Calculated properties

| Crystal | Symmetry | Case | Method | Remark | Result |
|---|---|---|---|---|---|
| W2LiO6 | Fm-3m, cubic | - | PET-OMAD-S (machine-learned potential) | - | lowest optical phonon at the zone centre (negative if imaginary) -167.3 cm⁻¹ |
| RbAsF6 | R-3 | - | DFT-PBEsol | doubtful: two programs disagree under PBEsol | volume 15.7 Å³ per atom |
| Ta6PtAl | Pm-3 | - | MACE-MPA-0 (machine-learned potential) | - | lowest optical phonon at the zone centre (negative if imaginary) 72.24 cm⁻¹ |
| CoLi6As2 | P-62m, hexagonal | - | PET-OMat-S (machine-learned potential) | - | lowest optical phonon at the zone centre (negative if imaginary) -37.87 cm⁻¹ |
| Ta2Mo2TiC5 | I4/mmm | - | SevenNet-l3i5 (machine-learned potential) | - | volume 10.7 Å³ per atom |
| 2H-SiC | P63mc | +2.4% uniaxial strain along [1-100], other dimensions held | PBEsol+D3 | - | energy relative to the unstrained cell 9.254 meV/atom; uniaxial stress, positive in tension 11.67 GPa |
| Co2Pd2Mn | R3m | -2.4% biaxial strain in the (0001) plane | DFT-PBEsol | doubtful | net moment 1.35 μB per atom |
| Sn2Ag3Au3 | P-6m2, hexagonal | lattice fixed to that of Au3Cu3Sn2 | DFT-PBEsol | - | calculated band gap 0.00 eV |
| NbTaP2 | P-6m2, hexagonal | - | PET-OMat-S (machine-learned potential) | - | shear modulus (Hill average) 120.3 GPa; Young's modulus (Hill average) 298.2 GPa; elastic constant C11 276.4 GPa; elastic constant C12 121.7 GPa; elastic constant C13 130.3 GPa; elastic constant C33 438.9 GPa |
| Al5P2As2Sb | R3m | - | SevenNet-0 (machine-learned potential) | - | shear modulus (Hill average) 31.40 GPa; Young's modulus (Hill average) 82.04 GPa; elastic constant C11 116.7 GPa; elastic constant C12 48.87 GPa; elastic constant C13 43.85 GPa; elastic constant C33 129.5 GPa |
| Ca4PSbO | Cmcm, orthorhombic | Amm2 chemical order, 78% hetero-pairs | MACE-MPA-0 (machine-learned potential) | - | shear modulus (Hill average) 33.49 GPa; Young's modulus (Hill average) 81.94 GPa; highest zone-centre vibration of the computed cell 406.5 cm⁻¹; energy relative to the I4mm order 18.17 meV/atom |
| SiGe | P63/mmc, hexagonal | - | DFT (LDA) | doubtful | density of states within about 0.2 eV of the Fermi level 0.343 states/eV per atom |